First-principles data

According to DFT-PBEsol, Al2InScO6 in R3 (remark: doubtful: it includes the strain energy of another functional's geometry) has a heat of formation of -2.8 eV per atom. According to DFT-PBE, AgAs2(001) in Pnnm (11.3 Å thin film) has an average distance from each atom to its closest neighbor of 2.535 Å, a height difference between the highest and lowest nuclei in the film of 9.164 Å and a closest atom–atom distance of 2.470 Å. At the rev-vdW-DF2 level, a 2D sheet of Sn2SSe3 in P2_1/m (layer number N = 1) shows a heat of formation of -0.3 eV per atom. According to DFT-HSE06, GaAlO3(11-20) in R3c (9.8 Å thin film) has an electron affinity χ of 4.3 eV.